Calculated properties

According to HSE06, the Rh_Hf defect in m-hafnium(IV) oxide (charge +1, spin 1, about C1 symmetry, nucleus: O with 1 Rh at 1.90 Å and 2 Hf at 2.12 Å, 1.9 Å from the atom with the most spin) has an isotropic ¹⁷O hyperfine coupling a of -6.71 MHz, an axial ¹⁷O hyperfine coupling b (A∥ = a + 2b) of -10.5 MHz, a quadrupole coupling eQVzz/h of ¹⁷O of -6.76 MHz, a field-gradient asymmetry η of 0.11, a net spin on the atom (in its Voronoi cell) of 0.099 electrons and a net s spin on the atom (in its PAW sphere) of 0.002 electrons.
According to r²SCAN on HSE06 geometries, the Ag_In defect in bixbyite diindium trioxide (Ia3̄) (charge -1, spin 1/2, on the In site with 6 O at a mean 2.19 Å, about C2 symmetry, nucleus: In with 6 O at 2.09 to 2.22 Å, 3.43 Å from the atom with the most spin, mean of 2 alike) (remark: the isotropic part lacks core polarization) has an isotropic ¹¹⁵In hyperfine coupling a of -20.8 MHz and an axial ¹¹⁵In hyperfine coupling b (A∥ = a + 2b) of 0.40 MHz.
At the binary-encounter-Bethe (BEB) theory on G0W0 levels//ωB97X-D3(BJ) level, gaseous GeH3(OSiMe3) (name: (trimethylsiloxy)germane) (remark: not checked against measurements) shows a total electron-impact ionization cross section at 100 eV of 18.3 Å², a total electron-impact ionization cross section at 200 eV of 14.2 Å², a total electron-impact ionization cross section at 500 eV of 8.20 Å² and a total electron-impact ionization cross section at 1000 eV of 4.93 Å².
At the HSE06 level, an O atom (bonded to 3 Zr at 1.98 to 2.24 Å; 0.8 Å from the defect's centre; 1.5 Å into the amorphous ZrO2 from the interface) at an O vacancy (charge +2; 1.9 Å into the amorphous ZrO2 from the interface) in a stack of amorphous Al₂O₃ capped with amorphous ZrO₂ (remark: one small model of the interface; includes a wider rearrangement of the stack; atoms move off their sites; the defect has rebonded away from its first site) shows an intrinsic-atomic-orbital (IAO) charge of O (ground state) of -0.81 e.
At the transition-state theory on RPBE//r²SCAN+rVV10 level, the etch step (*Si)GeCl3 + Cl(g) → *Si• + GeCl4(g) (Cl• breaking the last Ge-Si back bond, from the Ge side; once the site has reacted with 2 Cl2) on Si0.5Ge0.5(100)-(2×1), with one Cl on each dimer atom (at a site where one Ge atom starts bonded to Cl at 2.17, Cl at 2.18, Cl at 2.19, Si at 2.53 Å, 1.22 nm² cell) (remark: r2SCAN+rVV10 missed its lab check on barriers; a lower path may exist; includes the strain of a crowded layer; one random arrangement of the alloy; semilocal DFT tends to lower or remove radicals' barriers) shows a log10 of the rate constant of crossing the barrier in s⁻¹ (from the adsorbed state, 25 °C) of 5.0.
According to a mean-field microkinetic model on optB88-vdW//rev-vdW-DF2 (worse than guessing on published processes), thermal ALD, film: CoSi₂, starting surface: CoSi₂(111), Si-terminated, pulse sequence: CoH(PF₃)₄, SiH₃CH₃ (doses: 10 Pa for 2 s then 100 Pa for 10 s, with 5 s purges) (remark: this model missed its lab check; growth from the precursor alone may be false; saturation is unsure, as dense layers rebuild the surface; no growth of CoSi2, with solid C favoured; that may be false, as this functional puts deposition too far uphill; the precursor alone deposits more if its residues can form a compound) has a net Co growth per cycle (400 °C) of 0.00 atoms/nm² and a net Si growth per cycle (400 °C) of 0.00 atoms/nm².
According to HSE06, V_O in amorphous In-Sc-O (In:Sc = 5:1 at. ratio) (average of 5 sites, O surrounded by 3 In + 1 Sc) (remark: a learned potential made the glass; probably too shallow; leaves out levels buried in the valence band) has a filled Kohn-Sham defect level relative to the conduction band minimum (charge 0) of -1.09 eV.
According to r²SCAN+rVV10, monoclinic (P21/c) Hf0.5Zr0.5O2 (clamped to the polar phase's (011) plane at +2% biaxial strain, in its own lowest orientation, one quasi-random Hf16Zr16O64 cell) has a mean bond length of O of 2.128 Å.
At the r²SCAN level, an O atom (bonded to 1 In and 3 Zn; 3.08 Å from the defect) at an O vacancy with one H 3.6 Å away (charge -1; as H on metal; the missing O was bonded to 4 Zn; the metals nearest to the vacant site are Zn at 1.6 Å, In at 1.6 Å, Zn at 1.9 Å, Zn at 3.3 Å and Zn at 3.5 Å) in amorphous In-Ga-Zn oxide (In:Ga:Zn = 1:3:6) (remark: not checked against measurements; a learned potential made the glass; metals trap two of the electrons, and in HSE06 such forms are almost never as stable as charge +1; without the cell's charged background, about 0.2 eV higher per unit of positive charge; with the core hole its sign may differ) shows an initial-state O 1s binding-energy shift (relative to its element's mean in the defect-free film) of 0.38 eV and an initial-state O 1s binding-energy shift (relative to the same atom without the defect) of 0.15 eV.
According to r²SCAN, Ag at the (202̄1)[12̄10] symmetric tilt boundary in hexagonal close-packed Ru (substituted for Ru, areal solute concentration 1.39 atoms/nm²) has a shortest Ag-Ru distance of 2.72 Å, a Bader charge of the Ag solute of -0.09 e and an expansion normal to the boundary, relative to the clean one of 0.03 Å.
At the rev-vdW-DF2 level, F* on Si-terminated PtSi(011) (b < a < c) pre-covered with 12.7 Pt nm⁻² (lateral cell area: 1.58 nm²) (remark: the surface itself rearranges; the layer has a lower arrangement that the search missed; the layer is metastable) shows a shortest bond from adsorbate F to surface Si of 1.61 Å.
According to PBEsol, Mn substituting for Ru at the Σ5 (210)[001] symmetric tilt grain boundary in RuAl with the CsCl structure (solute coverage of one atom per 1.19 nm²) (remark: not checked against measurements) has a Rice-Wang change in the work of separation per solute atom (negative if embrittling) (solute at its most stable site on either fracture surface) of -0.19 eV.
According to r²SCAN on HSE06 geometries, a Zr_Y-Ca_Y pair in cubic yttrium sesquioxide (Ia3̄) (charge +1, spin 1/2, on the Y site with 6 O at a mean 2.28 Å and the Y site with 6 O at a mean 2.28 Å, about C1 symmetry, nucleus: O with 3 Y at 2.24 to 2.29 Å and 1 Ca at 2.35 Å, 2.95 Å from the atom with the most spin) has a quadrupole coupling eQVzz/h of ¹⁷O of 0.98 MHz and a net spin on the atom (in its Voronoi cell) of 0.039 electrons.
At the r²SCAN+rVV10 level, the reaction Zr* + 4 F* + 4 SiBr4(g) → Zr vacancy + ZrBr4(g) + 4 SiFBr3(g) at a top Zr atom (originally bonded to 6 F) on amorphous ZrF4 (1.39 nm² cell) (remark: this method missed its lab check on which materials etch; one site of one small amorphous model) shows an overall reaction energy per atom removed of 1.47 eV.
According to HSE06 on r²SCAN geometries, an In atom (neighbours O at 2.09 and 2.14 Å; H at 2.02 Å; nearest metal Zn at 3.24 Å; 1.59 Å from the defect) with the most spin in its sphere at an O vacancy holding one H (charge 0; as H on metal; the missing O was bonded to 2 In and 2 Zn; nearest metals In at 1.6 Å, In at 2.1 Å, Zn at 2.3 Å, Zn at 3.1 Å and Zn at 3.5 Å) in amorphous In-Ga-Zn oxide (In:Ga:Zn = 5:1:6) (remark: not checked against measurements; a learned potential made the glass; it may ionize in a larger cell; this method's Ga and In couplings were 30 to 70% too small in two measured radicals; the isotropic part lacks core polarization; this form is never the stable one in HSE06) has an isotropic ¹¹⁵In hyperfine coupling of 7521 MHz, a principal ¹¹⁵In hyperfine value (smallest in size) of 7428 MHz, a principal ¹¹⁵In hyperfine value (middle in size) of 7432 MHz and a principal ¹¹⁵In hyperfine value (largest in size) of 7703 MHz.
At the HSE06-D3(BJ)//r²SCAN+rVV10 level, the ligand transfer F* + Si(CH3)3(NMe2) → NMe2* + SiF(CH3)3, which hands NMe2 to a top Sc atom (originally bonded to 5 F) on ScF3(100) at its fivefold site (1.62 nm² cell) (remark: r2SCAN+rVV10 missed its lab check on barriers) shows an activation barrier (from the adsorbed state) of 1.95 eV, a transition-state energy (relative to the separated reactants) of 0.29 eV and a reverse barrier (from the adsorbed products) of 0.74 eV.